{"formula": "TiSbTe", "sg": "Immm, no. 71", "xc": "r2SCAN", "E_f [eV atom⁻¹]": -0.58}
{"formula": "GdIn₁₁Ge₆Te₃₅Se", "sg": "P1, no. 1", "xc": "r²SCAN+rVV10", "E_f [eV atom⁻¹]": -0.21}